Computed values

Ta2NbSi6 (C222) (-1.2% uniaxial strain along [010]) was studied in PBEsol, where its lattice constant a equals 4.779 Å, its lattice constant b equals 8.164 Å, its lattice constant c equals 6.576 Å, its density equals 8.067 g/cm³, its mean distance to the nearest neighbour equals 2.568 Å and its shortest distance from Ta to its first shell of neighbours equals 2.599 Å. LiCaAlF6 (P-31c, No. 163) (biaxially strained by +0.75% in the (0001) plane) was studied in PBEsol, where its lattice constant a equals 5.041 Å, its lattice constant c equals 9.563 Å, its density equals 2.967 g/cm³, its mean distance to the nearest neighbour equals 1.891 Å, its shortest distance from Li to its first shell of neighbours equals 2.017 Å and its longest distance from Li to its first shell of neighbours equals 2.017 Å. As measured, unstrained LiCaAlF6 (colquiriite, P-31c) has a = 5.02, c = 9.67 Å. As measured, unstrained LiCaAlF6 (trigonal, P-31c) has a density of 2.99 g/cm³ (300 K). Ti2CrN3 (Immm, No. 71) (biaxially strained by +1.6% in the (001) plane) was studied in PBEsol, where its lattice constant a equals 3.005 Å, its lattice constant b equals 4.244 Å, its lattice constant c equals 8.681 Å, its density equals 5.693 g/cm³, its mean distance to the nearest neighbour equals 2.067 Å and its shortest distance from Cr to its first shell of neighbours equals 2.067 Å. Within PBE, HfTiGe2 (Cmmm) (+1.5% uniaxial strain along [010]) is found to have a lattice constant a of 3.836 Å, a lattice constant b of 4.935 Å, a lattice constant c of 7.528 Å, a density of 8.660 g/cm³, a mean distance to the nearest neighbour of 2.656 Å and a shortest distance from Hf to its first shell of neighbours of 2.751 Å.